First-principles data

- amorphous In-Ga oxide (In:Ga = 1:2), Ga atom (bonded to 4 O at 1.80 to 1.90 Å) (the highest in coupling of 5 such), defect-free, quenched sample 6: r²SCAN with semicore states (remark: such values missed their lab check; a learned potential made the glass) ⁷¹Ga C_Q 23.5 MHz